## NiGe (No. 129), (001) surface, 14.4 Å slab
PET-OMat-S (machine-learned potential) results
surface energy per unit area: 1.00 J m⁻²

## NaCrSe2 (No. 160), (11-20) surface, 5.6 Å slab
r²SCAN+rVV10 results
remark: doubtful: it includes the strain energy of another functional's geometry
surface energy per unit area: 0.90 J m⁻²

## ScAg2Zn (No. 63), (110) surface, 10.2 Å slab
r2SCAN meta-GGA results
surface energy per unit area: 1.08 J m⁻²

## ZrTiTe3 (P21/m), (010) surface, 5.7 Å film
DFT (PBEsol) results
surface energy per unit area: 0.75 J m⁻²

## Hf6PtSe2 (No. 189), (10-10) surface, 12.8 Å slab
r²SCAN+SOC results
remark: doubtful: it includes the strain energy of another functional's geometry
surface energy per unit area: 1.21 J m⁻²

## marcasite-type RuN2, (001) surface, 6.7 Å slab
r²SCAN+SOC results
surface energy per unit area: 1.62 J m⁻²

## URh2Ge2 (No. 129), (100) surface, 8.3 Å slab
DFT (PBEsol) results
remark: not the ground state
surface energy per unit area: 1.47 J m⁻²

## FrKI2 (No. 166), (10-10) surface, 12.0 Å slab
DFT (PBEsol) results
surface energy per unit area: 0.21 J m⁻²

## Pb4Cd2S3Se3 (C2/m), (010) surface, 12.4 Å film
HISS+SOC results
remark: doubtful: it includes the strain energy of another functional's geometry
surface energy per unit area: 0.23 J m⁻²

## Mg5Cu (No. 189), (10-10) surface, 13.8 Å slab
r2SCAN meta-GGA results
surface energy per unit area: 0.89 J m⁻²

## V2Rh3 (No. 71), (010) surface, 5.4 Å slab
MACE-MPA-0 (machine-learned potential) results
remark: doubtful: the cell's symmetry or starting geometry may have kept it from a lower structure
surface energy per unit area: 2.49 J m⁻²

## YbMn2Ge2 (I4/mmm), (100) surface, 7.8 Å film
mBEEF results
remark: doubtful: it includes the strain energy of another functional's geometry
surface energy per unit area: 1.49 J m⁻²